formula & symmetry & theory & remark & formation energy [eV per atom] & experimental value \\
\hline
silver lithium copper sulfide AgLiCuS$_{2}$ & I-4m2, no. 119 & SCAN & doubtful: it includes the strain energy of another functional's geometry & -0.35 & - \\
intermetallic Al$_{2}$V$_{3}$Mo$_{3}$ & Pmm2, no. 25 & PET-OMat-S (machine-learned potential) & - & -0.14 & - \\
magnesium zinc oxide Mg$_{4}$ZnO$_{5}$ & I4/m, no. 87 & GGA-PBE & - & -2.41 & - \\
TiReS$_{3}$Se & P3m1, no. 156 & MACE-MPA-0 (machine-learned potential) & doubtful: it includes the strain energy of another functional's geometry & -0.65 & - \\
hexagonal HfB$_{2}$ & - & vdW-DF-cx & - & -1.09 & formation enthalpy = -80 kcal/mol (298 K) \\
intermetallic SrCaNi$_{5}$Zn$_{5}$ & Cmm2, no. 35 & MACE-MPA-0 (machine-learned potential) & - & -0.23 & - \\
gallium aluminum phosphide GaAlP$_{2}$ & P-4m2, no. 115 & r2SCAN+D3(BJ) & - & -0.62 & - \\
Ba2RuNbO6 & P4/mmm & GGA-PBEsol & - & -2.54 & - \\
platinum germanide Pt$_{2}$Ge & Pnma, no. 62 & WC & doubtful: it includes the strain energy of another functional's geometry & -0.36 & - \\
intermetallic ThBi$_{2}$ & P4/nmm, no. 129 & PET-OMat-S (machine-learned potential) & - & -0.50 & - \\
indium aluminum antimonide InAlSb$_{2}$ & F-43m, no. 216 & RPBE & - & -0.15 & - \\
Li$_{2}$MgGeO$_{4}$ & C2/m, no. 12 & SevenNet-l3i5 (machine-learned potential) & - & -2.11 & - \\
cubic perovskite BiAlO$_{3}$ & Pm-3m, no. 221 & GGA-PBE & doubtful: it includes the strain energy of another functional's geometry & -1.97 & - \\
barium hafnium vanadium oxide Ba$_{2}$HfVO$_{6}$ & P4/mmm, no. 123 & GGA-PBE & - & -3.02 & - \\
cadmium mercury telluride Cd$_{3}$HgTe$_{4}$ & P3m1, no. 156 & GGA-PBEsol & - & -0.31 & - \\
hafnium vanadium oxide HfVO$_{4}$ & P2$_{1}$/c, no. 14 & LAK & doubtful: it includes the strain energy of another functional's geometry & -3.27 & - \\
rubidium selenide Rb$_{2}$Se$_{5}$ & P2$_{1}$2$_{1}$2$_{1}$, no. 19 & GGA-PBE & - & -0.60 & - \\
intermetallic Ir$_{2}$PtNi & Pmmm, no. 47 & r²SCAN & - & 0.09 & - \\
In$_{3}$Ga$_{5}$N$_{4}$As$_{4}$ & P3m1, no. 156 & PET-MAD-S 1.6 (machine-learned potential) & - & -0.06 & - \\
iridium nickel silicide IrNiSi & F-43m, no. 216 & GGA-PBE & - & 0.01 & - \\
indium aluminum arsenide InAl$_{2}$As$_{3}$ & C222, no. 21 & DFT-LDA & doubtful: it includes the strain energy of another functional's geometry & -0.37 & - \\
YScAl2N4 & P2/m & RPBE & doubtful: it includes the strain energy of another functional's geometry & -1.14 & - \\
calcium magnesium nickel oxide Ca$_{2}$MgNiO$_{6}$ & P4/mmm, no. 123 & GGA-PBEsol & - & -1.80 & - \\
intermetallic RuCo & C2/m, no. 12 & GGA-PBEsol & doubtful: it includes the strain energy of another functional's geometry & 0.14 & - \\